Simulation summary

Within PBEsol on HSE06 geometries, a Si dangling bond (backed by three Si) (charge -1; 0.5 Å into the Si from the interface; nearest its centre are Si at 0.0 Å, Si at 2.3 Å and Si at 2.4 Å) in a stack of Si(001)–SiO2 interface (remark: atoms' shifts narrowly missed their lab check; one small model of the interface) is found to have a defect-induced initial-state ΔEB(Si 2p) for one atom at a distance of 0.0 Å from the defect center of -1.02 eV, a defect-induced initial-state ΔEB(Si 2p) for one atom at a distance of 2.3 Å from the defect center of -0.46 eV, a defect-induced initial-state ΔEB(Si 2p) for one atom at a distance of 2.4 Å from the defect center of -0.50 eV, a defect-induced initial-state ΔEB(Si 2p) for one atom at a distance of 2.5 Å from the defect center of -0.56 eV, a defect-induced chemical shift of the oxygen 1s binding energy (initial state, one atom, lower-valued of 2 environments at 3.5 Å from the defect centre) of -0.49 eV and an initial-state ΔBE(O 1s) due to the defect (single atom, higher ΔBE of 2 site types 3.5 Å from defect center) of -0.35 eV.
Within PBEsol on HSE06 geometries, interstitial H (charge -1; 1.3 Å into the amorphous SiO2 from the Si0.75Ge0.25/SiO2 interface at the channel's lower face; nearest its centre are H at 0.0 Å, Si at 1.5 Å and H at 2.3 Å) in a stack of HfO2/SiO2 dielectric stack on the (001) surface of Si0.75Ge0.25 constrained in plane to the Si lattice constant (remark: atoms' shifts narrowly missed their lab check; one small model of the interface; the alloy is an ordered stand-in) is found to have a defect-induced initial-state ΔEB(Si 2p) for one atom at a distance of 1.5 Å from the defect center of -0.52 eV, a defect-induced initial-state ΔEB(O 1s) for one atom at a distance of 2.5 Å from the defect center of -0.31 eV, a defect-induced initial-state ΔEB(O 1s) for one atom at a distance of 2.7 Å from the defect center of -0.19 eV, a defect-induced chemical shift of the oxygen 1s binding energy (initial state, one atom, lower-valued of 2 environments at 3.0 Å from the defect centre) of -0.07 eV, an initial-state ΔBE(O 1s) due to the defect (single atom, higher ΔBE of 2 site types 3.0 Å from defect center) of 0.07 eV and a defect-induced initial-state ΔEB(Ge 2p) for one atom at a distance of 3.1 Å from the defect center of -0.25 eV.
A Ge vacancy (charge 0; 2.1 Å into the Si0.75Ge0.25 from the interface; nearest its centre are Si at 0.8 Å, Si at 2.1 Å and O at 2.2 Å) in a stack of SiO2/Si0.75Ge0.25(001) stack with the Si0.75Ge0.25 coherently strained to silicon was studied in PBEsol on HSE06 geometries (remark: atoms' shifts narrowly missed their lab check; one small model of the interface; the alloy is an ordered stand-in), where its initial-state ΔBE(Si 2p) due to the defect (single atom, higher ΔBE of 2 site types 3.9 Å from defect center) equals -0.07 eV, its defect-induced initial-state Si 2p binding-energy shift averaged over 2 atoms 4.0 Å from the defect center equals -0.12 eV, its defect-induced chemical shift of the silicon 2p binding energy (initial state, one atom, lower-valued of 2 environments at 4.1 Å from the defect centre) equals -0.05 eV and its initial-state ΔBE(Si 2p) due to the defect (single atom, higher ΔBE of 2 site types 4.1 Å from defect center) equals 0.01 eV.
A regular Si-Si bond with added 2 H (charge 0; 1.0 Å into the Si from the interface; nearest its centre are Si at 0.7 Å, H at 0.8 Å and O at 2.0 Å) in a stack of Si4O5N2 on Si(001) was studied in PBEsol on HSE06 geometries (remark: atoms' shifts narrowly missed their lab check; one small model of the interface; a bond of the stack has broken), where its defect-induced initial-state ΔEB(Si 2p) for one atom at a distance of 0.7 Å from the defect center equals -0.29 eV, its defect-induced initial-state ΔEB(O 1s) for one atom at a distance of 2.0 Å from the defect center equals -0.17 eV, its defect-induced initial-state Si 2p binding-energy shift averaged over 2 atoms 2.6 Å from the defect center equals -0.01 eV, its defect-induced initial-state ΔEB(Si 2p) for one atom at a distance of 3.1 Å from the defect center equals -0.33 eV, its defect-induced initial-state ΔEB(O 1s) for one atom at a distance of 3.2 Å from the defect center equals -0.07 eV and its defect-induced chemical shift of the silicon 2p binding energy (initial state, one atom, lower-valued of 2 environments at 3.3 Å from the defect centre) equals -0.09 eV.
Within PBEsol on HSE06 geometries, an O vacancy with added N (charge -1; 0.3 Å into the orthorhombic Hf0.5Zr0.5O2 from the interface; nearest its centre are N at 0.0 Å, Si at 1.6 Å and Hf at 2.0 Å) in a stack of o-Hf0.5Zr0.5O2(100)/a-SiO2 heterostructure (remark: atoms' shifts narrowly missed their lab check; one small model of the interface; the alloy is an ordered stand-in) is found to have a defect-induced initial-state ΔEB(Si 2p) for one atom at a distance of 1.6 Å from the defect center of -0.89 eV, a defect-induced initial-state ΔEB(Hf 4f) for one atom at a distance of 2.0 Å from the defect center of -0.63 eV, a defect-induced initial-state ΔEB(Zr 3d) for one atom at a distance of 2.1 Å from the defect center of -0.73 eV, an initial-state O 1s core-electron binding energy shift (ΔCEBE) induced by the defect on one atom lying 2.6 Å from its centre, the 3rd of 3 classes at that radius from highest to lowest value of -0.48 eV, an initial-state O 1s core-electron binding energy shift (ΔCEBE) induced by the defect on one atom lying 2.6 Å from its centre, the 2nd of 3 classes at that radius from highest to lowest value of -0.31 eV and a defect-induced chemical shift of the oxygen 1s binding energy (initial state, one atom, highest value among 3 environments at 2.6 Å from the defect centre) of -0.22 eV.
An N vacancy (charge +1; 3.2 Å into the amorphous Si2N2O from the interface; nearest its centre are Si at 1.5 Å, Si at 1.8 Å and O at 2.4 Å) in a stack of Si(001)–Si2N2O interface was studied in PBEsol on HSE06 geometries (remark: atoms' shifts narrowly missed their lab check; one small model of the interface), where its defect-induced initial-state ΔEB(Si 2p) for one atom at a distance of 3.4 Å from the defect center equals 0.08 eV, its defect-induced chemical shift of the silicon 2p binding energy (initial state, one atom, lower-valued of 2 environments at 3.5 Å from the defect centre) equals 0.14 eV and its initial-state ΔBE(Si 2p) due to the defect (single atom, higher ΔBE of 2 site types 3.5 Å from defect center) equals 0.39 eV.
Within PBEsol on HSE06 geometries, an O vacancy (charge +1; spin moment 1 μB; 0.6 Å into the amorphous SiO2 from the interface; nearest its centre are Si at 1.5 Å, Si at 1.6 Å and O at 2.2 Å) in a stack of SiO2 on 4H-SiC(11-20) (remark: atoms' shifts narrowly missed their lab check; one small model of the interface) is found to have a defect-induced initial-state ΔEB(Si 2p) for one atom at a distance of 1.5 Å from the defect center of 0.97 eV, a defect-induced initial-state ΔEB(Si 2p) for one atom at a distance of 1.6 Å from the defect center of 0.71 eV, a defect-induced initial-state ΔEB(O 1s) for one atom at a distance of 2.2 Å from the defect center of 1.33 eV, a defect-induced initial-state ΔEB(O 1s) for one atom at a distance of 2.3 Å from the defect center of 0.85 eV, a defect-induced initial-state ΔEB(C 1s) for one atom at a distance of 2.6 Å from the defect center of 0.90 eV and a defect-induced initial-state ΔEB(O 1s) for one atom at a distance of 2.8 Å from the defect center of 0.70 eV.
Interstitial O (charge 0; 0.4 Å into the amorphous SiO2 from the interface; nearest its centre are O at 0.0 Å, Si at 1.6 Å and Al at 1.7 Å) in a stack of amorphous SiO2 with an amorphous Al2O3 overlayer was studied in PBEsol on HSE06 geometries (remark: atoms' shifts narrowly missed their lab check; one small model of the interface; includes a wider rearrangement of the stack; atoms move off their sites; a lower structure may be missing), where its defect-induced initial-state ΔEB(Si 2p) for one atom at a distance of 1.6 Å from the defect center equals 0.32 eV, its defect-induced initial-state ΔEB(Al 2p) for one atom at a distance of 1.7 Å from the defect center equals 0.21 eV, its defect-induced initial-state ΔEB(O 1s) for one atom at a distance of 2.4 Å from the defect center equals -0.33 eV, its defect-induced initial-state ΔEB(Si 2p) for one atom at a distance of 2.6 Å from the defect center equals -0.09 eV, its defect-induced chemical shift of the oxygen 1s binding energy (initial state, one atom, lower-valued of 2 environments at 2.6 Å from the defect centre) equals 0.41 eV and its initial-state ΔBE(O 1s) due to the defect (single atom, higher ΔBE of 2 site types 2.6 Å from defect center) equals 0.76 eV.
Within PBEsol on HSE06 geometries, a Si dangling bond (backed by three Si) (charge -1; 0.2 Å into the Si from the Si/SiO2 interface at the channel's upper face; nearest its centre are Si at 0.0 Å, Si at 2.4 Å and Si at 2.4 Å) in a stack of Hf0.5Zr0.5O2/SiO2 on a (001)-oriented silicon substrate (remark: atoms' shifts narrowly missed their lab check; one small model of the interface) is found to have a defect-induced initial-state Si 2p binding-energy shift averaged over 2 atoms 3.9 Å from the defect center of -0.33 eV, a defect-induced initial-state Si 2p binding-energy shift averaged over 2 atoms 4.0 Å from the defect center of -0.33 eV, a defect-induced initial-state ΔEB(O 1s) for one atom at a distance of 4.0 Å from the defect center of -0.30 eV, a defect-induced initial-state ΔEB(O 1s) for one atom at a distance of 4.1 Å from the defect center of -0.17 eV, a defect-induced initial-state ΔEB(O 1s) for one atom at a distance of 4.2 Å from the defect center of -0.30 eV and a defect-induced initial-state Si 2p binding-energy shift averaged over 2 atoms 4.2 Å from the defect center of -0.27 eV.
An O vacancy (charge +2; 2.9 Å into the amorphous SiO2 from the interface; nearest its centre are O at 2.6 Å, O at 2.6 Å and O at 2.7 Å) in a stack of SiO2 on InGaZnO4 (both amorphous, model 2) was studied in PBEsol on HSE06 geometries (remark: atoms' shifts narrowly missed their lab check; one small model of the interface; includes a wider rearrangement of the stack; atoms move off their sites), where its defect-induced initial-state ΔEB(Si 2p) for one atom at a distance of 2.9 Å from the defect center equals 1.10 eV, its defect-induced initial-state ΔEB(O 1s) for one atom at a distance of 2.9 Å from the defect center equals 0.29 eV, its defect-induced initial-state ΔEB(Si 2p) for one atom at a distance of 3.0 Å from the defect center equals 0.46 eV, its defect-induced initial-state O 1s binding-energy shift averaged over 2 atoms 3.1 Å from the defect center equals 0.64 eV, its defect-induced chemical shift of the oxygen 1s binding energy (initial state, one atom, lower-valued of 2 environments at 3.2 Å from the defect centre) equals 0.61 eV and its initial-state ΔBE(O 1s) due to the defect (single atom, higher ΔBE of 2 site types 3.2 Å from defect center) equals 0.76 eV.
Within PBEsol on HSE06 geometries, an O vacancy (charge 0; 0.4 Å into the amorphous SiO2 from the interface; nearest its centre are Si at 1.4 Å, Si at 1.4 Å and O at 2.3 Å) in a stack of SiO2 on the Si3N4 substrate (remark: atoms' shifts narrowly missed their lab check; one small model of the interface) is found to have a defect-induced initial-state Si 2p binding-energy shift averaged over 2 atoms 3.7 Å from the defect center of -0.02 eV, a defect-induced initial-state ΔEB(Si 2p) for one atom at a distance of 3.8 Å from the defect center of 0.02 eV and a defect-induced initial-state ΔEB(O 1s) for one atom at a distance of 3.8 Å from the defect center of 0.03 eV.